Simulation summary

According to r²SCAN+rVV10, K3CeY2Se6 (C2/m, #12) has a distance to the convex hull of 4 meV per atom, an atomization energy per atom of 4.71 eV per atom and a mass per unit volume of 4.28 g/cm^3.

At the r²SCAN+U+rVV10 level, K2MoBr4F2 (Fmmm, #69) shows a K 3p PDOS per atom integrated over occupied states of 6.0, an occupied K 3p band center relative to the valence band maximum of -12.38 eV, a Mo 4d PDOS per atom integrated over occupied states of 3.9, an occupied Mo 4d band center relative to the valence band maximum of -3.35 eV, a Br 4p PDOS per atom integrated over occupied states of 5.5 and an occupied Br 4p band center relative to the valence band maximum of -1.80 eV.